Zr3Tc on amorphous HfO2 by r2SCAN (remark: a learned potential made the glass; this method failed a lab check: effective work function on HfO₂) → WF_eff 3.52 eV
Pnnm CuSe2(010) on R3m RbIO3(11-20) by r2SCAN+rVV10 → minimum atom–atom distance between film and substrate 2.28 Å, interface dipole (ID) 0.476 eV